We ran DFT (PBEsol) on the hafnium zirconium nickel silicide HfZr2NiSi4 (No. 6) and found that its mean atomic volume is 16.1 Å³ per atom. We ran HSE06 hybrid DFT on intermetallic WMoNi2 (No. 123) (on the lattice of WMoRu2) and found that its theoretical bandgap is 0.00 eV.